Computed values

rev-vdW-DF2 run on bare monoclinic HfO2(-111), ordered monolayer of the phosphonic acid C10H6F17O3P (R-PO(OH)2 → RPO3H* + H*, R = 1H,1H,2H,2H-perfluorodecyl, H* on a surface anion), 2.29 molecules per nm², 1 per cell (remark: this kind of calculation missed its lab check; such changes were mostly too negative; protons moved, so the layer isn't quite the equation's product) finished: coating-induced vacuum level shift without band bending = -0.02 eV
scalar-relativistic Hartree-Fock run on an isolated pair of neutral Se atoms, lowest electronic state found, relative to the separate atoms (remark: not checked against measurements) finished: interaction potential at an internuclear distance of 1.2 Å = 58.77 eV, interaction potential at an internuclear distance of 1.3 Å = 37.95 eV, interaction potential at an internuclear distance of 1.4 Å = 23.77 eV, interaction potential at an internuclear distance of 1.5 Å = 14.21 eV, interaction potential at an internuclear distance of 1.6 Å = 7.863 eV, interaction potential at an internuclear distance of 1.8 Å = 1.205 eV
HSE06-D3(BJ)//r²SCAN+rVV10 run on amorphous Si₃N₄ with surface densities of 4.3 NH₂ and 4.3 NH per nm², reaction N-H* + Mo(cht)(CO)3 → N-Mo(CO)3(cht·H)* (Mo(cht)(CO)3 = tricarbonyl(cycloheptatriene)molybdenum), 1.16 nm² supercell (remark: r2SCAN+rVV10 missed its lab check on barriers; a higher saddle may lie on the way; a lower path may exist; its edge-sharing tetrahedra may be unusually reactive; one patch of a glass that a learned potential made; the slab has a lower form) finished: activation energy from the adsorbed state = 1.73 eV, ETS − E(separated reactants) = 0.71 eV
PBE0-D3(BJ)//ωB97X-D3(BJ) run on gas-phase dissociative electron attachment e⁻ + ZnMe(nPr) → ZnMe + nPr⁻ (remark: not checked against measurements) finished: thermochemical reaction threshold ΔE(0 K) = 2.96 eV